We ran r2SCAN+rVV10 on ZrTa₂S₆ (C2/m) and found that its ωp (E ∥ b) is 4.73 eV, its ωp (E ∥ c) is 2.84 eV and its free-carrier plasma frequency along the direction where it is highest is 4.73 eV.